boron phosphide (F-43m), anti-phase boundary on the (112) plane, cell with two inequivalent boundaries, repeated every 30 Å by r²SCAN (remark: not checked against measurements) → valence band maximum relative to that of the perfect crystal 0.214 eV, conduction band minimum relative to that of the pristine bulk -0.352 eV